DD-r²SCANH predicts that Sn_P in strontium pyrophosphate (Sr2P2O7) (space group C2/m) (doped with 16.7% tin) has a calculated gap between the highest occupied and lowest unoccupied levels of 5.480 eV, a net spin magnetization integrated over the cell of 1 μB and a maximum site-projected spin moment of 0.766 μB.

HSE06 gives a (010)-oriented La2Ni2Ga surface (space group C2/c) (11.0 Å thick) (remark: doubtful: it includes the strain energy of another functional's geometry) a γ_surf of 1.12 J m⁻².

r2SCAN gives Hf_Cd in stannite copper cadmium germanium selenide (1 in every 4 substituted) a unit cell dimension a of 5.794 angstrom, a length of lattice vector c of 11.16 angstrom, an average of the 4 shortest interatomic distances from the doping site of 2.532 angstrom and a relative variation of the volume per atom of 1.451 %.

PET-OMAD-S (machine-learned potential) predicts that AgAuSn8 (space group P2/c) has a formation energy per atom of -0.06 eV/atom.

HSE06 predicts that BaMnF6 (space group R-3m) (remark: doubtful) has a reciprocal of the direction-averaged inverse hole effective mass of 3.047 mₑ.

optB88-vdW gives Mo_Zr (site 1 of 4) in HfZr4TiN6 (space group P3m1) (1 in every 16 substituted) (remark: doubtful: it includes the strain energy of another functional's geometry) a substitutional energy of 3.22 eV.

PBEsol predicts that Sn_Te in stannite Cu2HgSiTe4 (1 in every 16 substituted) has a calculated gap between the highest occupied and lowest unoccupied levels of 0.000 eV.

PBEsol+D3(BJ) predicts that Ge_Ga (site 2 of 2) in In4Ga3Sb7 (space group I-4m2) (1 in every 6 substituted) has a calculated gap between the highest occupied and lowest unoccupied levels of 0.000 eV.

PBEsol+DMFT predicts that Mn_Cr in A-site-ordered perovskite YCr4Cu3O12 (1 in every 8 substituted) has a maximum long-time d-shell magnetic moment in the paramagnetic phase of 2.837 μB and a max. d-shell μ_inst of 3.045 μB.

HSE06 gives As substituting for Te in Cu2CdGeTe4 (space group I-42m) (1 in 16) (remark: doubtful: it includes the strain energy of another functional's geometry) a substitutional energy of 1.13 eV.

optB86b-vdW predicts that a (110)-oriented Ti2TaFe surface (space group P4/mmm) (12.6 Å thick) has a work function of 4.40 eV.

PBEsol gives TaRuRh2 (space group P4/mmm) a density of states within about 0.4 eV of the Fermi energy of 0.766 states/eV per atom.

PBEsol predicts that the (010) surface of YInSe3 (space group P21/m) (8.3 Å film) has an IP of 5.77 eV.

HSE06 gives a film with its surfaces parallel to the (11-20) planes of CuO2Br (thickness: approx. 9 Å, indexing: ordered cell, substitution: Co for outermost Cu) (remark: doubtful) a work function of 6.43 eV.

HSE06 predicts that Hf3TiO8 (space group Immm) has a crystal density of 8.203 g/cm³, an average nearest-neighbour interatomic distance of 2.011 angstrom, a unit cell dimension a of 6.314 angstrom, a cell length b of 6.750 angstrom, a length of lattice vector c of 6.757 angstrom and an average distance d_avg from Ti to the 6 nearest atoms of 1.982 angstrom.

HISS gives Cu3AsS4 (space group Pmn21) a density of states within about 0.4 eV of the Fermi energy of 0.000 states/eV per atom.

r2SCAN gives a (110)-oriented La3AuGa2 surface (space group P4/mmm) (5.3 Å thick) a density of states within about 0.2 eV of the Fermi energy of 1.177 states/eV per atom.

HSE06 predicts that Cs3K3TeS2Se3 (space group R3) has an electron band mass of 0.43 mₑ.

r2SCAN gives Hf2ZnSi (space group P21/m) a mean atomic volume of 17.6 Å³/atom.

PBEsol gives a (100)-oriented RuRh2Pt surface (space group I4/mmm) (5.7 Å thick) a calculated E_g of 0.00 eV.

r2SCAN predicts that Cd_Cu in copper(III) oxide (Cu2O3) (space group Fdd2) (1 in every 12 substituted) has a unit cell dimension a of 9.730 angstrom, a cell length b of 12.07 angstrom, a length of lattice vector c of 3.439 angstrom, an average of the 4 shortest interatomic distances from the doping site of 2.156 angstrom and a relative variation of the volume per atom of 2.990 %.

rev-vdW-DF2 gives La3Al4Ge2 (space group C2/m) (remark: doubtful: it includes the strain energy of another functional's geometry) a formation energy per atom of -0.66 eV/atom.

HSE06 predicts that Sn substituting for As in TaNbCAs (space group P-3m1) (1 in 8) has a substitutional energy of 1.88 eV.

r²SCAN+D3(BJ) predicts that a neutral Tl-on-Rb antisite in RbTlS (space group R3m) (36-atom cell, from the pure elements) has an E_form of 1.32 eV.